Simulation summary

diamond cubic Si [Fd-3m, #227], pair made of a substitutional C impurity and a substitutional Zn impurity, charge -1, spin 1/2, about Cs symmetry, nucleus: Si with 4 Si at 2.36 to 2.38 Å, 2.37 Å from the atom with the most spin, mean of 2 alike / DD-PBE0 on HSE06 geometries (remark: the isotropic part lacks core polarization) / isotropic hyperfine interaction with the ²⁹Si nucleus: -17.6 MHz / anisotropic ²⁹Si hyperfine constant b (A∥ = a + 2b): -5.55 MHz